DFT results

Within GGA-PBEsol, CuSr2Ba2 in #123 is found to have a (ρλ)_ab of 31.50 10⁻¹⁶ Ω m², a ρλ along the c-axis of 28.79 10⁻¹⁶ Ω m², a ν (Hill average) of 0.272, a v_L (polycrystal) of 2.720 km/s, a transverse wave speed c_T in a polycrystalline solid of 1.522 km/s and a Debye temperature from elastic constants of 139.9 K.
Sn2Hf in #139 (in the NbSn2 lattice) was studied in r2SCAN meta-GGA, where its (ρλ)_ab equals 8.843 10⁻¹⁶ Ω m² and its ρλ along the c-axis equals 9.108 10⁻¹⁶ Ω m².
Within r2SCAN meta-GGA, ScTaP2 in R-3m is found to have a (ρλ)_ab of 13.64 10⁻¹⁶ Ω m² and a ρλ along the c-axis of 23.78 10⁻¹⁶ Ω m².
Within r2SCAN+D3(BJ), Rh in R-3m is found to have a (ρλ)_ab of 3.982 10⁻¹⁶ Ω m² and a ρλ along the c-axis of 4.331 10⁻¹⁶ Ω m².
Within GGA-PBEsol, MoWTaAs3 in #146 is found to have a (ρλ)_ab of 14.12 10⁻¹⁶ Ω m², a ρλ along the c-axis of 8.939 10⁻¹⁶ Ω m², a ν (Hill average) of 0.264, a v_L (polycrystal) of 5.486 km/s, a transverse wave speed c_T in a polycrystalline solid of 3.109 km/s and a Debye temperature from elastic constants of 406.5 K.
Within r2SCAN meta-GGA, ZnMg2Ba in #160 is found to have a (ρλ)_ab of 15.46 10⁻¹⁶ Ω m² and a ρλ along the c-axis of 33.87 10⁻¹⁶ Ω m².
Sn2YCa in #123 was studied in r2SCAN meta-GGA, where its (ρλ)_ab equals 10.77 10⁻¹⁶ Ω m² and its ρλ along the c-axis equals 22.18 10⁻¹⁶ Ω m².
AgRuTiY in #99 (in the YScRuAg lattice) was studied in GGA-PBEsol, where its (ρλ)_ab equals 12.02 10⁻¹⁶ Ω m² and its ρλ along the c-axis equals 13.94 10⁻¹⁶ Ω m².
GaRhCuTi in #119 (in the TiIrRhGa lattice) was studied in GGA-PBEsol, where its (ρλ)_ab equals 13.21 10⁻¹⁶ Ω m² and its ρλ along the c-axis equals 18.62 10⁻¹⁶ Ω m².
Within GGA-PBEsol, CoPtSi in #129 is found to have a (ρλ)_ab of 10.55 10⁻¹⁶ Ω m², a ρλ along the c-axis of 10.97 10⁻¹⁶ Ω m², a ν (Hill average) of 0.373, a v_L (polycrystal) of 5.147 km/s, a transverse wave speed c_T in a polycrystalline solid of 2.318 km/s and a Debye temperature from elastic constants of 335.8 K.
trigonal BaSi2 in #164 was studied in r2SCAN meta-GGA, where its (ρλ)_ab equals 26.16 10⁻¹⁶ Ω m² and its ρλ along the c-axis equals 32.59 10⁻¹⁶ Ω m².
Within GGA-PBEsol, YRu2GaSi in I4mm is found to have a (ρλ)_ab of 17.96 10⁻¹⁶ Ω m², a ρλ along the c-axis of 84.82 10⁻¹⁶ Ω m², a ν (Hill average) of 0.352, a v_L (polycrystal) of 5.193 km/s, a transverse wave speed c_T in a polycrystalline solid of 2.481 km/s and a Debye temperature from elastic constants of 323.8 K.
TiNbC2 in #123 was studied in GGA-PBEsol, where its (ρλ)_ab equals 9.591 10⁻¹⁶ Ω m² and its ρλ along the c-axis equals 9.379 10⁻¹⁶ Ω m².
Within r2SCAN meta-GGA, AlCuAu2 in #123 is found to have a (ρλ)_ab of 8.694 10⁻¹⁶ Ω m² and a ρλ along the c-axis of 9.243 10⁻¹⁶ Ω m².
In2BaSb in #99 was studied in AM05, where its (ρλ)_ab equals 28.74 10⁻¹⁶ Ω m² and its ρλ along the c-axis equals 238.7 10⁻¹⁶ Ω m².
Within GGA-PBEsol, HfSb2 in #139 is found to have a (ρλ)_ab of 12.42 10⁻¹⁶ Ω m² and a ρλ along the c-axis of 9.727 10⁻¹⁶ Ω m².
Within GGA-PBEsol, GaNiCuBa in #160 is found to have a (ρλ)_ab of 9.924 10⁻¹⁶ Ω m² and a ρλ along the c-axis of 24.61 10⁻¹⁶ Ω m².
AgZrTi in #107 was studied in r2SCAN meta-GGA, where its (ρλ)_ab equals 19.50 10⁻¹⁶ Ω m² and its ρλ along the c-axis equals 15.97 10⁻¹⁶ Ω m².
GaHf2Ti in #123 was studied in GGA-PBEsol, where its (ρλ)_ab equals 12.54 10⁻¹⁶ Ω m², its ρλ along the c-axis equals 13.14 10⁻¹⁶ Ω m², its ν (Hill average) equals 0.268, its v_L (polycrystal) equals 4.365 km/s, its transverse wave speed c_T in a polycrystalline solid equals 2.459 km/s and its Debye temperature from elastic constants equals 310.3 K.
BaNaMg2In2 in P-3m1 was studied in GGA-PBEsol, where its (ρλ)_ab equals 16.04 10⁻¹⁶ Ω m², its ρλ along the c-axis equals 28.33 10⁻¹⁶ Ω m², its ν (Hill average) equals 0.271, its v_L (polycrystal) equals 3.431 km/s, its transverse wave speed c_T in a polycrystalline solid equals 1.924 km/s and its Debye temperature from elastic constants equals 206.2 K.
Within GGA-PBEsol, CuMoTi in #129 is found to have a (ρλ)_ab of 9.794 10⁻¹⁶ Ω m², a ρλ along the c-axis of 14.78 10⁻¹⁶ Ω m², a ν (Hill average) of 0.297, a v_L (polycrystal) of 6.153 km/s, a transverse wave speed c_T in a polycrystalline solid of 3.305 km/s and a Debye temperature from elastic constants of 453.9 K.
Pd2MgCaGe2 in #164 was studied in GGA-PBEsol, where its (ρλ)_ab equals 9.484 10⁻¹⁶ Ω m², its ρλ along the c-axis equals 23.46 10⁻¹⁶ Ω m², its ν (Hill average) equals 0.297, its v_L (polycrystal) equals 4.500 km/s, its transverse wave speed c_T in a polycrystalline solid equals 2.420 km/s and its Debye temperature from elastic constants equals 304.4 K.
Within r2SCAN+rVV10, CuAgZr in #187 is found to have a (ρλ)_ab of 12.00 10⁻¹⁶ Ω m² and a ρλ along the c-axis of 8.575 10⁻¹⁶ Ω m².
Within GGA-PBEsol, CuCd2Pt3 in #164 is found to have a (ρλ)_ab of 7.323 10⁻¹⁶ Ω m², a ρλ along the c-axis of 11.29 10⁻¹⁶ Ω m², a ν (Hill average) of 0.370, a v_L (polycrystal) of 4.053 km/s, a transverse wave speed c_T in a polycrystalline solid of 1.841 km/s and a Debye temperature from elastic constants of 247.4 K.
ZnIrNb2 in #123 was studied in N12, where its (ρλ)_ab equals 6.213 10⁻¹⁶ Ω m² and its ρλ along the c-axis equals 15.78 10⁻¹⁶ Ω m².
Within r2SCAN meta-GGA, TaNbMo2 in P4/mmm is found to have a (ρλ)_ab of 6.796 10⁻¹⁶ Ω m² and a ρλ along the c-axis of 7.005 10⁻¹⁶ Ω m².
Pd in Fm-3m (-1.6% uniaxial strain along [111]) was studied in rSCAN, where its (ρλ)_ab equals 4.636 10⁻¹⁶ Ω m², its ρλ along the c-axis equals 3.867 10⁻¹⁶ Ω m², its strain energy per atom equals 2.042 meV atom⁻¹ and its uniaxial stress (+ tensile, − compressive) equals -2.874 GPa.
GaNiTa in #107 was studied in r2SCAN+rVV10, where its (ρλ)_ab equals 10.62 10⁻¹⁶ Ω m² and its ρλ along the c-axis equals 10.83 10⁻¹⁶ Ω m².
Within GGA-PBEsol, RhB in #109 is found to have a (ρλ)_ab of 18.09 10⁻¹⁶ Ω m² and a ρλ along the c-axis of 18.96 10⁻¹⁶ Ω m².
Within GGA-PBEsol, AgYAs in #187 (in the YPdAs lattice) is found to have a (ρλ)_ab of 15.47 10⁻¹⁶ Ω m² and a ρλ along the c-axis of 12.77 10⁻¹⁶ Ω m².
Within GGA-PBEsol, Cu2Pd3W in #123 is found to have a (ρλ)_ab of 8.878 10⁻¹⁶ Ω m², a ρλ along the c-axis of 10.89 10⁻¹⁶ Ω m², a ν (Hill average) of 0.330, a v_L (polycrystal) of 4.993 km/s, a transverse wave speed c_T in a polycrystalline solid of 2.518 km/s and a Debye temperature from elastic constants of 351.9 K.
Within r2SCAN meta-GGA, Zn2AgTa in #99 (in the TaCuZn2 lattice) is found to have a (ρλ)_ab of 10.45 10⁻¹⁶ Ω m² and a ρλ along the c-axis of 19.37 10⁻¹⁶ Ω m².